A (112̄0) slab of Ba-Pt-Al compound Ba₂PtAl₂ (space group R3̄m) (8.6 Å thick film) was studied in DFT-LDA, where its calculated band gap equals 0.00 eV. Within vdW-DF-cx, the ruthenium silver oxide RuAg₂O₅ (space group I4mm) is found to have a calculated band gap of 0.00 eV. Cs₄CuKO₂S (space group P4/mmm) was studied in DSH, where its calculated band gap equals 3.95 eV. L12 Ir₃Ti was studied in DFT-LDA, where its calculated band gap equals 0.00 eV. Within DFT (PBEsol), the (101) surface of Sc5Zn4Al (space group P4/mmm) (9.7 Å film) is found to have a calculated band gap of 0.00 eV. The (010) surface of CdZn4Se3Te2 (space group Imm2) (6.3 Å film) was studied in HSE06 hybrid DFT, where its calculated band gap equals 2.07 eV. Within HSE06 hybrid DFT, AgPSe (space group Pnma) is found to have a calculated band gap of 0.00 eV. A (101) slab of Sr-Ni-Ga compound SrNi₄Ga₂ (space group I4/mcm) (10.5 Å thick film) was studied in HSE06 hybrid DFT, where its calculated band gap equals 0.00 eV. Sn3Pb3O8 (space group Pm) was studied in HSE06 hybrid DFT, where its calculated band gap equals 0.75 eV. Within DFT (PBEsol), a (10-10) film of Mg-Cu-Zn compound MgCu₃Zn₂ (thickness ≈ 11 Å, Ni substituted for the outermost Cu) is found to have a calculated band gap of 0.00 eV. As measured, GaSe (phase not stated) has a band gap of 2.05 eV (298 K). Within DFT-LDA, γ′-GaSe (space group R-3m) is found to have a calculated band gap of 0.63 eV. Within r2SCAN meta-GGA, the lanthanum aluminum silicide La₂AlSi (space group P2₁/m) is found to have a calculated band gap of 0.00 eV.